According to DFT (PBE), HfSi2Zr (P21/m, monoclinic) has a lattice constant a of 5.286 angstrom, a cell parameter along the b axis of 3.800 angstrom, a cell length c of 6.960 angstrom, a theoretical density of 7.741 g/cc, a mean nearest-neighbour (NN) spacing of 2.603 angstrom and a conventional unit-cell parameter β of 90.14 deg.
According to PBE+D3(BJ), SnGe3S7Se (P3m1) has a formation energy referenced to the P3m1 phases of Sn4S7Se and Ge4S7Se of 17.92 meV per atom.
At the MACE-MPA-0 (machine-learned potential) level, neutral antisite Y on the Sc sublattice in ScY (P-6m2, hexagonal) (under -2.4% of biaxial strain in the (0001) plane, 36-atom cell, Y-rich) shows an energy of formation of 0.14 eV.
According to HSE06@PBE, the (10-11) surface of ORb2 (R-3m, rhombohedral) (18.2 Å film) has an IP of 2.90 eV.
Measurements on bulk BiSbSe2Te (phase not stated) find a band gap of 0.3 eV (single crystal, approximate, bulk gap of topological insulator). According to PBE+D3(BJ), a freestanding sheet of BiSbSe2Te (R3m, rhombohedral) (3 layers) has a calculated bandgap of 0.49 eV.
When bulk As2CdSi (chalcopyrite, I-42d) is measured, the band gap is 1.55 eV. According to DFT (PBEsol), the (110) surface of chalcopyrite As2CdSi (I-42d, tetragonal) (8.5 Å film) has a calculated direct band gap of 0.848 eV.
According to DFT (PBE), the (11-20) surface of Sn2GeSi (R3m) (4.3 Å film, hydrogen-capped) has an IP of 5.00 eV.
According to PET-OMAD-S (machine-learned potential), a neutral Mo-on-Te antisite (next to 3 Re) in MoRe3S4Te4 (R3m) (48-atom cell, from the pure elements) has an energy of formation of 3.28 eV.